First-principles data

Q: What does r²SCAN+rVV10 give for monoclinic (P21/c) Hf0.5Zr0.5O2 with Ga on 6.25% of the cation sites and compensating vacancies on 1.56% of the O sites (clamped to the polar phase's (111) plane at -2% biaxial strain, in its own lowest orientation, one quasi-random Hf15Zr15Ga2O63 cell) (remark: the monoclinic phase is strongly distorted)?
A: The effective coordination number of Ga is 4.8, the mean bond length of Ga is 1.948 Å, the effective coordination number of Hf is 6.3, the mean bond length of Hf is 2.109 Å, the effective coordination number of Zr is 6.2 and the mean bond length of Zr is 2.117 Å.